Computed values

At the PBE level, α-Sn (Fd-3m) shows a DOS near E_F (about ±0.4 eV) of 0.101 states/eV per atom.

According to LDA, a neutral B interstitial (B_i) in orthorhombic PtSi (Pnma) (32-atom supercell) has a DOS near E_F (about ±0.4 eV) of 0.274 states/eV per atom.

At the r²SCAN level, neutral antisite Ta on the Sn sublattice (TaSn) in SnTaS4 (P2/m) (24-atom supercell) shows a DOS near E_F (about ±0.4 eV) of 0.293 states/eV per atom.

At the PBE level, a neutral Ti interstitial in Ti2CSn MAX phase (P63/mmc) (32-atom cell) shows a DOS near E_F (about ±0.4 eV) of 0.553 states/eV per atom.

According to r2SCAN+rVV10, ThCoSi3 (I4mm) has a DOS near E_F (about ±0.4 eV) of 0.330 states/eV per atom.

According to PBEsol, a neutral Mg-site vacancy (VMg) in AlPt2Mg3 (Fd-3m) (24-atom supercell) has a DOS near E_F (about ±0.4 eV) of 0.379 states/eV per atom.

At the PBEsol level, Sb substituting for C in CSi3 (R3m) (1 in 7) shows a DOS near E_F (about ±0.4 eV) of 0.200 states/eV per atom.

According to r2SCAN+rVV10, MoNbS4 (P-6m2) has a DOS near E_F (about ±0.4 eV) of 0.353 states/eV per atom.

According to PBEsol, a neutral N-site vacancy (VN) (site 2 of 3) in MoW4N5 (P-6m2) (40-atom supercell) has a DOS near E_F (about ±0.4 eV) of 0.463 states/eV per atom.

At the r2SCAN+rVV10 level, a Cl-for-Br substitution (Cl_Br) in VPBr (P63mc) (1 out of 8) (remark: doubtful) shows a DOS near E_F (about ±0.4 eV) of 0.474 states/eV per atom and a spin polarisation near the Fermi level of -16.97 %.

At the r²SCAN level, rock-salt VC (Fm-3m) shows a DOS near E_F (about ±0.4 eV) of 0.544 states/eV per atom.

At the PBE level, an Al-for-Cd substitution (AlCd) in B19 CdMg (1 out of 16) (remark: doubtful) shows a DOS near E_F (about ±0.4 eV) of 0.305 states/eV per atom.

At the PBE level, Pd4GeSi (P-6) shows a DOS near E_F (about ±0.4 eV) of 0.236 states/eV per atom.

According to PBEsol, a neutral Sn-site vacancy (VSn) in SnGaTe2 (P4/mmm) (32-atom supercell) has a DOS near E_F (about ±0.4 eV) of 0.480 states/eV per atom.

According to WC, a Mg-for-Ti substitution (MgTi) in TiSb2 (I4/mcm) (1 out of 8) has a DOS near E_F (about ±0.4 eV) of 0.491 states/eV per atom.

According to r²SCAN, a Cr-for-Fe substitution (CrFe) in Pd4Fe (R-3m) (x_Cr = 25%) has a DOS near E_F (about ±0.4 eV) of 1.020 states/eV per atom, a spin polarisation near the Fermi level of -25.96 %, a net spin magnetic moment per cell of 17.45 μB and a largest atomic spin magnetic moment of 3.348 μB.

At the r²SCAN level, a Mo-for-Nb substitution (MoNb) in W2NbHfC3 (R3m) (1 out of 4) shows a DOS near E_F (about ±0.4 eV) of 0.306 states/eV per atom.

According to LDA, a S-for-As substitution (SAs) in Ga2AsSb (P3m1) (x_S = 25%) has a DOS near E_F (about ±0.4 eV) of 0.204 states/eV per atom.

At the rSCAN level, In2AuSb2 (P-1) shows a DOS near E_F (about ±0.4 eV) of 0.357 states/eV per atom.

According to SCAN, a P-for-C substitution (PC) in NbTaCN (P3m1) (x_P = 25%) has a DOS near E_F (about ±0.4 eV) of 0.377 states/eV per atom.

At the optB88-vdW level, a F-for-O substitution (FO) (next to 2 Co and 4 Li) in CoLiO2 (P4/mmm) (x_F = 12.5%) shows a DOS near E_F (about ±0.4 eV) of 0.740 states/eV per atom, a spin polarisation near the Fermi level of -57.53 %, a net spin magnetic moment per cell of 9.081 μB and a largest atomic spin magnetic moment of 1.962 μB.

At the r²SCAN level, a neutral Nb-site vacancy (VNb) in NbTa2Si6 (C222) (36-atom supercell) shows a DOS near E_F (about ±0.4 eV) of 0.284 states/eV per atom.

At the optB88-vdW level, Sr substituting for Ba in 2H-BaCoO3 (P63/mmc) (25% Sr) (remark: doubtful: the cells may differ in a second way, such as a distortion that only some of them made, so their differences needn't come from the stated change) shows a DOS near E_F (about ±0.4 eV) of 0.443 states/eV per atom.

According to LDA, a neutral Sn-site vacancy (VSn) (site 2 of 3) in SnCuO2 (Pm) (24-atom supercell) has a DOS near E_F (about ±0.4 eV) of 0.314 states/eV per atom.